Simulation summary

bare monoclinic HfO2(001), surface Hf atom (bonded to 6 O; 0.8 Å below the adsorbate-free surface's top heavy atom) beside intact adsorbed CO, coverage 0.95 per nm²
functional: PBEsol ΔSCF on r2SCAN+rVV10 geometries
remark: its lab check passed, but had no case like this; the surface is metastable, as it has a lower form; a bond of the surface opens; less sure for a transition metal in a compound
binding energy offset of the hafnium 4f7/2 photoemission peak from the substrate's own peak: 0.19 eV